[HSE06] O-deficient site (V_O) with 2 H added, close to the a-HfO2/a-InGaZn4O7 interface, at a depth of 1.8 Å in amorphous InGaZn4O7 from interface 1 (remark: one site in one model; a lower structure may be missing; the passivant doesn't stay bonded at the defect; binding against interstitial H probably comes from the glass's unlike sites, not an attraction; not checked against measurements): binding energy (positive if bound) relative to 2 separate atoms of interstitial H 5.8 Å into the amorphous InGaZn4O7 (Fermi level at mid-gap of amorphous InGaZn4O7) = 0.84 eV